When interstitial H next to interstitial H in wurtzite AlN (space group P63mc) (charge -1, spin 1/2, about C3v symmetry, nucleus: Al with 4 N at 1.84 to 1.91 Å, 3.97 Å from the atom with the most spin, mean of 3 alike) is calculated with PBEsol on HSE06 geometries (remark: this charge is never the stable one; the isotropic part lacks core polarization), the isotropic component of the aluminum-27 hyperfine interaction is 47.8 MHz and the axial hyperfine coupling constant b of ²⁷Al with A∥ = a + 2b is 4.10 MHz.
We ran PBEsol on HSE06 geometries on P on O's site in alpha-Al2O3 (space group R-3c) (charge 0, spin 1/2, about C2 symmetry, nucleus: Al with 5 O at 1.79 to 2.14 Å and 1 P at 2.24 Å, 2.24 Å from the atom with the most spin, mean of 2 alike) (remark: the isotropic part lacks core polarization) and found that its isotropic component of the aluminum-27 hyperfine interaction is 58.6 MHz and its axial hyperfine coupling constant b of ²⁷Al with A∥ = a + 2b is 5.91 MHz.
We ran HSE06 on Al on Si's site next to a vacancy of O in alpha-quartz SiO2 (space group P3221) (charge 0, spin 1/2, about C1 symmetry, nucleus: Al with 3 O at 1.67 to 1.69 Å, part of the defect, 3.09 Å from the atom with the most spin) (remark: this charge is never the stable one; the isotropic part lacks core polarization) and found that its isotropic component of the aluminum-27 hyperfine interaction is 56.9 MHz and its axial hyperfine coupling constant b of ²⁷Al with A∥ = a + 2b is 7.63 MHz.